{"compound": "RbInSe", "space_group": "No. 63", "system": "uniaxial strain ∥ [010]: +2%, transverse dimensions constant", "method": "MACE-MPA-0 (machine-learned potential)", "total energy per atom referenced to zero strain [meV/atom]": 1.678, "uniaxial stress (+ tensile, − compressive) [GPa]": 0.730}
{"compound": "CsRbCaCl4", "space_group": "I4mm", "system": "+2.4% biaxial strain in the (001) plane", "method": "PET-OMat-S (machine-learned potential)", "total energy per atom referenced to zero strain [meV/atom]": 4.581, "mean biaxial stress (tension positive) [GPa]": 0.814}
{"compound": "A-type lanthanum oxide", "system": "[1-100] axis strained uniaxially by -1%", "method": "DFT-r2SCAN", "total energy per atom referenced to zero strain [meV/atom]": 0.490, "uniaxial stress (+ tensile, − compressive) [GPa]": -0.910}
{"compound": "GeSi2", "space_group": "P-3m1", "system": "-3% biaxial strain in the (0001) plane", "method": "PET-OMat-S (machine-learned potential)", "total energy per atom referenced to zero strain [meV/atom]": 23.87, "mean biaxial stress (tension positive) [GPa]": -6.215}
{"compound": "LiNbO3-type zinc metastannate", "system": "[0001] axis strained uniaxially by +0.75%", "method": "DFT-PBEsol", "total energy per atom referenced to zero strain [meV/atom]": 0.366, "uniaxial stress (+ tensile, − compressive) [GPa]": 1.389}
{"compound": "copper(I) tetracyanoborate (CuBC4N4)", "space_group": "No. 215", "system": "uniaxial strain ∥ [001]: -4.5%, transverse dimensions constant", "method": "optB88-vdW", "total energy per atom referenced to zero strain [meV/atom]": 7.618, "uniaxial stress (+ tensile, − compressive) [GPa]": -3.394}
{"compound": "Al5As2P3", "space_group": "R3m", "system": "-1.5% biaxial strain in the (0001) plane", "method": "DFT-PBEsol", "total energy per atom referenced to zero strain [meV/atom]": 5.387, "mean biaxial stress (tension positive) [GPa]": -2.741}
{"compound": "AlIn3P3Sb", "space_group": "No. 6", "system": "[100] axis strained uniaxially by +1.2%", "method": "DFT-PBEsol", "total energy per atom referenced to zero strain [meV/atom]": 0.652, "uniaxial stress (+ tensile, − compressive) [GPa]": 0.679}